{"compound": "ZrPbS", "space_group": "P4/nmm", "system": "at a pressure of 1.5 GPa", "method": "GGA-PBEsol", "calculated band-gap energy [eV]": 0.00}
{"compound": "Tb2Mn12Si7", "space_group": "P-6", "method": "GGA-PBE", "E_form [eV per atom]": -0.40}
{"compound": "BiTiO₃", "space_group": "Pm-3m", "method": "r²SCAN", "DOS within ~0.2 eV of EF [states/eV per atom]": 0.464}
{"compound": "HgMg3S4", "space_group": "P3m1", "method": "HSE06@PBE", "calculated band-gap energy [eV]": 2.20}
{"compound": "AlSc₄InN₆", "space_group": "C2/m", "method": "MACE-MPA-0+D3(BJ) (machine-learned potential)", "modulus of rigidity (Hill average) [GPa]": 146.1, "E_Hill [GPa]": 358.4, "Hill-averaged Poisson ratio": 0.227, "longitudinal sound velocity vl (polycrystalline) [km s⁻¹]": 8.948, "aggregate shear-wave velocity VS [km s⁻¹]": 5.320, "θD from the mean sound velocity [K]": 791.5}
{"compound": "InAlSb₂", "space_group": "Pmc2₁", "method": "r²SCAN0", "calculated Eg^dir [eV]": 2.163}
{"compound": "GeSn₂N₄", "space_group": "P2₁/m", "method": "GGA-PBEsol", "remark": "doubtful", "hole effective mass mh* harmonically averaged over directions [m_e]": 4.349}
{"compound": "MnCoNi₄O₈", "space_group": "F-43m", "method": "r²SCAN", "largest local spin magnetic moment μ_spin [Bohr magnetons]": 3.760}
{"compound": "WVN₂", "space_group": "P4/mmm", "method": "GGA-PBE", "remark": "doubtful", "volume [Å³/atom]": 9.6}
{"compound": "Cu₂InGaO₄", "space_group": "Pmma", "method": "SevenNet-0+D3(BJ) (machine-learned potential)", "volume [Å³/atom]": 12.6}
{"compound": "Ho₂Y₃Fe₅Al", "space_group": "Cmcm", "method": "GGA-PBE", "volume [Å³/atom]": 19.8}
{"compound": "In₄Se₃S", "space_group": "P3m1", "method": "PBE+rVV10L", "remark": "doubtful: it includes the strain energy of another functional's geometry", "E_form [eV per atom]": -0.49}